First-principles data

With PBEsol ΔSCF on r2SCAN+rVV10 geometries, we obtain for a surface Hf atom (bonded to 5 F and O, and to Cl of the adsorbate; 1.8 Å below the adsorbate-free surface's top heavy atom) beside intact adsorbed ZrCl4 on amorphous HfO2 with 6.7 F per nm² (coverage 0.84 per nm²) (remark: its lab check passed, but had no case like this; one small patch, and a learned potential made the glass; the surface is metastable, as it has a lower form; its calibration, in a metal, may not carry over; a bond of the surface opens; less sure for a transition metal in a compound) a core-level Hf 4f7/2 binding energy (from the vacuum level of the adsorbate-free surface, calibrated to one measured line) of 22.66 eV.